Calculated properties

Q: What does ωB97M-V/SMD//B3LYP-D4 give for the aqueous cleavage of the Si-As bond of Si(OH)3-AsH2 (a cluster model of arsenic-doped silicon) by water (extra explicit H2O: 3, medium: pure water, mechanism: associative) (remark: this method missed its lab check; the change with temperature is unreliable)?
A: The free energy of activation ΔG_act (80 °C, max. rise from reactants or any prior minimum) is 80.5 kJ/mol, the log10 of the reaction rate per bond in 1/s from the Eyring equation for pure water at 80 °C is 1.0, the free energy of activation ΔG_act (160 °C, max. rise from reactants or any prior minimum) is 91.9 kJ/mol and the log10 of the reaction rate per bond in 1/s from the Eyring equation for pure water at 160 °C is 1.9.

Q: What does HSE06 at r2SCAN's lattice give for a substitutional P impurity at the Si site in hafnon (HfSiO4) (charge -1, Cs symmetry, atom: the defect's P, with 3 O and 1 Si as neighbours)?
A: The Einstein frequency along the stiffest axis (all other atoms fixed) is 739 1/cm.

Q: What does ωB97M-V//r2SCAN+rVV10 give for PhSH adsorbed on Si(100)-(2×1), with one H on each dimer atom (coverage 0.85 per nm², intact) (remark: not checked against measurements)?
A: The adsorbate binding energy E_b (more negative = stronger binding) is -0.50 eV.

Task: estimate the r2SCAN+rVV10 result for SiBr4 adsorbed on the clean C54 TiSi2(001) surface (adsorbed as the whole molecule, 0.64 per square nanometre) (remark: partly dissociated, with a bond stretched by over 18%; the thin slab distorts; the surface is metastable, as it has a lower form; at best metastable, as a reacted form is lower in r2SCAN+rVV10).
Answer: Bader net charge on the adsorbed molecule or its fragments -1.16 e and Δφ upon adsorption 0.65 eV

Task: estimate the HSE06-D3(BJ)//r2SCAN+rVV10 result for the etch step (*O)2SiF(OH) + HCl(g) → (*O)SiClF(OH) + *OH (HCl breaking the Si-O back bond) on a-SiO2 with 4.1 OH/nm² (initial bond lengths at one Si site: Si–F 1.59 Å, Si–O 1.59, 1.61, 1.63 Å, cell area 1.45 nm²) (remark: not checked against measurements; one patch of a glass that a learned potential made; one site of one small amorphous model; the reference surface relaxed to a lower form; the surface is metastable, as it has a lower form).
Answer: binding energy of the reactant on the surface before reaction (negative if bound) -0.49 eV, reaction energy with the separated reactants as the zero of energy 0.35 eV and reaction energy from the separated reactants to the product, at the best site found -0.13 eV

Q: What does DFT-LDA give for tetragonal (P42/nmc) ZrO2 with Sn on 3.12% of the cation sites (stress-free, one quasi-random Zr31SnO64 cell) (remark: the same calculation in r2SCAN+rVV10 missed its lab check)?
A: The mean static relative permittivity at constant strain is 42.4, the minimum principal static dielectric constant (clamped, constant strain) is 22.6, the middle principal static relative permittivity at fixed strain is 51.9 and the largest principal static dielectric constant at fixed strain is 52.7.

Task: estimate the RPBE//rev-vdW-DF2 result for NiAs-type VP (remark: not checked against measurements).
Answer: harmonic Gibbs free energy of formation at 200 °C from solid V and black phosphorus -0.774 eV per atom, harmonic Gibbs free energy of formation at 300 °C from solid V and black phosphorus -0.765 eV per atom and harmonic Gibbs free energy of formation at 400 °C from solid V and black phosphorus -0.757 eV per atom

Q: What does DFT-LDA give for wurtzite AlN with 33.3% Sc on the cation sublattice ((0001) layer, +2% biaxial strain, one quasi-random Al32Sc16N48 structure, lowest polarization-inversion path found with no constraint on the path, 48 formula units) (remark: not checked against measurements)?
A: The barrier height for polarization switching is 48.2 meV per formula unit.

Task: estimate the rev-vdW-DF2 result for Rh(111) with adsorbed NO.
Answer: shortest N–Rh bond length between adsorbate and surface 2.02 angstrom and r(N–O) within the adsorbate 1.21 angstrom

Q: What does rev-vdW-DF2 give for tungsten cluster (n = 3) on a bare GaN(10-10) substrate (unreacted with the surface) (remark: the same calculation in r2SCAN+rVV10 missed its lab check)?
A: The energy of the heaped or upright form less the flat-lying form is 1.00 eV.

Task: estimate the HSE06 on r2SCAN geometries result for an O atom (bonded to 1 In, 1 Ga and 1 Zn; 3.07 Å from the defect) at an O vacancy holding one H (charge +1; as H on metal; the missing O was bonded to 2 In and 1 Zn; nearest metals In at 2.0 Å, In at 2.2 Å, Zn at 2.6 Å, Ga at 3.4 Å and Ga at 3.6 Å) in amorphous InGaZnO4 (remark: such values missed their lab check; a learned potential made the glass; includes a lasting rearrangement of the glass).
Answer: oxygen-17 quadrupolar coupling C_Q 5.24 MHz

Task: estimate the r2SCAN+rVV10 result for rutile TiO2 with 2 Sc_Ti and 1 V_O per 8-f.u. cell (epitaxial (110) film at 0% biaxial strain, lowest in energy of the configurations tested, Imm2, referred to ideal rutile axes, a ≤ b) (remark: not checked against measurements; for one orientation of the dopants; undoped rutile TiO2 comes out much too soft; includes local shifts around the defects).
Answer: mean polar off-centring of titanium along the a axis 0.054 angstrom, mean polar displacement Δ_Ti along b 0.054 angstrom, mean polar off-centring of titanium along the c axis 0.000 angstrom and ionic polarisation (point-charge model, formal valences) 7.6 μC/cm²

Task: estimate the ωB97M-V//ωB97X-D3(BJ) result for the gas-phase dissociative electron attachment e⁻ + iPrNH2 → NHiPr + H⁻ (parent molecule: isopropylamine) (remark: not checked against measurements).
Answer: 0 K thermochemical limit for the reaction 3.47 eV

Q: What does ωB97M-V//ωB97X-D3(BJ) give for the gas-phase formation of CF3⁺ from Sb(CF3)⁺ by elimination of atomic Sb (remark: not checked against measurements)?
A: The fragmentation energy at 0 K is 2.06 eV.

Task: estimate the HISS result for an O-site vacancy in ordered Hf0.5Zr0.5O2 (Pc) (O site, 2 Hf + 2 Zr neighbours at a mean 2.19 Å, net moment 0 μB at charge 0 and 1 μB at charge -1, metastable form at charge 0) (remark: such barriers missed their lab check, and real ones can be far lower).
Answer: classical e⁻ capture barrier (CCD curve crossing, q_initial = 0) 0.01 eV and Marcus-theory energy barrier to electron capture, initial charge 0 0.01 eV

Task: estimate the PBEsol on r2SCAN+rVV10 geometries result for a free-standing α-Al2O3(0001) slab (corundum, R-3c) with 7 cation layers (indexed on a 4.8 × 4.8 × 13.0 Å cell, 2×2 cell, bare, doped with 1 Y for Al per 78 Å² cell, dopants in the outermost cation layer) (remark: the same calculation in r2SCAN+rVV10 missed its lab check).
Answer: Y segregation energy relative to the slab centre (negative if favourable) -2.032 eV per Y

Task: estimate the optB88-vdW//rev-vdW-DF2 result for the surface step H2O* + Cl* ⟶ HCl* + OH* on tetragonal WSi2(112) terminated by Si (remark: the same calculation in rev-vdW-DF2 missed its lab check; a lower minimum lies just before the saddle).
Answer: energy barrier measured from the isolated adsorbed reactants 0.27 eV

Task: estimate the ωB97X-D3(BJ) result for the product-side complex along the gas-phase abstraction path from MoF6 + CH3 to MoF5 + CH3F (doublet spin state).
Answer: entropy difference ΔS vs. free reactants (298 K, 1 bar) -96.8 J/(mol K), Hirshfeld group charge Q of the atoms originating from the first reactant -0.24 e and sum of atomic spin populations over the first reactant 1.00

Task: estimate the LC-ωPBE-D3(BJ)/SMD//B3LYP-D4 result for the aqueous cleavage of the Ta-N bond of TaO(OH)2-NHTaO(OH)2 (a cluster model of the oxidised surface of a nitride of Ta) by water (3 further explicit waters, in pure water, hydrolysis) (remark: this method missed its lab check; the change with temperature is unreliable; the metal has fewer neighbors than in many solids, so may react far more easily than its film; the metal may hold too few waters; ωB97M-V's barriers on metals are below measured ones; forms with a further bridge, which can be much lower, were left out).
Answer: log10 of the reaction rate per bond in 1/s from the Eyring equation for pure water at 80 °C 5.9 and log10 of the reaction rate per bond in 1/s from the Eyring equation for pure water at 160 °C 7.3

Task: estimate the harmonic transition-state theory on r2SCAN+rVV10//rev-vdW-DF2 result for CCN* ⟶ C2* + N* at the Al-terminated (110) facet of γ-phase TiAl (remark: the same calculation in rev-vdW-DF2 missed its lab check on barriers; the slab's lower magnetic state isn't used).
Answer: log10(k_f/s⁻¹) at 200 °C 7.8, log10(k_f/s⁻¹) at 300 °C 8.7, log10(k_f/s⁻¹) at 400 °C 9.4 and log10 of the backward rate constant in site⁻¹ s⁻¹ at 300 °C and unit coverages 0.6

Task: estimate the r2SCAN on r2SCAN+rVV10 geometries result for a C atom (bonded to 3 H and C) of intact adsorbed EtCOOH on bare Ru(0001) slab (coverage = 0.99/nm2).
Answer: initial-state Bader charge of C (no core hole) -0.01 e

Task: estimate the r2SCAN meta-GGA result for interstitial Li in zinc-blende GaAs (F-43m) (charge +1).
Answer: diagonal element of the isotropic on-site force-constant matrix of Li 3.3 eV/Å²

Q: What does rev-vdW-DF2 give for CH2N(ads) → CH2(ads) + N(ads) on IrAl(110) with mixed Al/Ir termination (remark: this method missed its lab check)?
A: The reaction barrier measured from the adsorbed reactant is 2.08 eV.

Task: estimate the ωB97X-D3(BJ) result for gaseous SiH2ClI (name: chloroiodosilane).
Answer: ZPVE 0.544 eV, lowest harmonic vibrational wavenumber 137 1/cm and highest normal-mode frequency (harmonic) 2308 1/cm

Q: What does ωB97X-D3(BJ) give for the reactant complex of the gas-phase reaction HfCpCl3 + cyclo[NHSiH2NHSiH2] → Hf(NHSiH2NHSiH2(cyclo[CHCHCHCHCH]))Cl3 (singlet; second reactant: a molecular model of a silazane ring of two Si; surface modeled: silicon nitride)?
A: The Hf-C bond length (bond that breaks during the reaction) is 2.46 angstrom, the Mayer bond order of the reaction's scissile Hf–C bond is 1.88, the Si-N bond length (bond that breaks during the reaction) is 1.79 angstrom, the Mayer bond order of the reaction's scissile Si–N bond is 0.88, the d(Hf–N) for the bond formed by the reaction is 2.32 angstrom and the Hf-N Mayer bond order (bond formed by the reaction) is 0.45.

Q: What does B2GP-PLYP-D3(BJ)//ωB97X-D3(BJ) give for the gas-phase dissociative electron attachment e⁻ + CuCp(py) → CuCp⁻ + pyridine (py: pyridine) (remark: not checked against measurements; a structure keeps a stray imaginary mode)?
A: The 0 K thermochemical limit for the reaction is 0.93 eV.

Q: What does DFT (PBEsol) give for Cu self-diffusion along the Σ13 (510)[001] symmetric tilt grain boundary in fcc Cu (remark: the same calculation in r2SCAN missed its lab check)?
A: The energy of formation of a Cu vacancy is 0.31 eV and the self-interstitial formation energy in Cu is 0.21 eV.

Task: estimate the r2SCAN meta-GGA result for TiN (Fm-3m) (in compression along [100], other stresses relaxed) (remark: past the first instability in r2SCAN).
Answer: compressive Cauchy stress at a compressive strain of 26% 526.9 GPa, compressive Cauchy stress at a compressive strain of 28% 561.6 GPa and compressive Cauchy stress at a compressive strain of 30% 573.6 GPa

Q: What does r2SCAN ΔSCF give for a lattice vacancy complexed with interstitial H in Ge (at the measured lattice, charge -3, atom: Ge with 1 H at 1.54 Å and 3 Ge at 2.43 to 2.44 Å, 1.5 Å from the defect) (remark: such values missed their lab check; one k-point can split like atoms by about 0.3 eV)?
A: The Ge 2p core-electron binding energy shift (ΔCEBE) relative to the pristine lattice is -0.61 eV, the initial-state Ge 2p binding-energy shift with respect to the pristine crystal is -0.69 eV and the screening contribution to the Ge 2p binding-energy shift with respect to the pristine crystal is 0.08 eV.

Q: What does r2SCAN meta-GGA give for diffusion of interstitial Ru in Ti2AlC (P6_3/mmc) (remark: not checked against measurements)?
A: The activation energy for migration within the (001) plane is 0.59 eV, the E_m (3D), upper bound is 7.56 eV and the solution energy at the highest saddle point, relative to bulk Ru is 1.10 eV.

Task: estimate the CCSD(T)//ωB97X-D3(BJ) result for the gas-phase silylation Ni(CH2CHCH2)Cp + SiH4 → Ni(CH2CHCH2)(SiH3) + CpH (remark: not checked against measurements; a large T1 diagnostic).
Answer: heat of reaction ΔH at 298 K 209.6 kJ/mol

Q: What does rev-vdW-DF2 give for the SiH3SiH* ⟶ SiH3* + SiH* dissociation on the mixed Ru/Si-terminated (110) facet of RuSi (CsCl type) (remark: this method missed its lab check; a bond is so stretched that an adsorbate may be little more than its pieces)?
A: The reaction barrier measured from the adsorbed reactant is 0.66 eV.